ZrNiSi2 (Pmn21) by MACE-MPA-0 (machine-learned potential) -> shear modulus (Hill average) 67.06 GPa, Young's modulus (Hill average) 175.0 GPa
Li2VNbO6 (Fm-3m, #225) by PBEsol -> formation energy -2.35 eV per atom